## Si (space group Fd3̄m, #227), manganese impurity on a silicon site at a pure-edge Lomer dislocation, Burgers vector 1/2⟨110⟩, line along ⟨110⟩, glide plane (001), core structure: 5/7 ring, one defect per 15.4 Å of line
DFT (r2SCAN) results
remark: the crystal between the cell's cores is strongly sheared
distance between manganese and its closest atom in the bulk, charge 0: 2.41 Å
Löwdin atomic charge on Mn in the bulk (q = 0): 0.85 e
Hirshfeld moment on the Mn atom in the bulk crystal (q = 0): 3.49 μB
defect-induced volume change upon relaxation in the bulk, charge 0: 2.8 Å³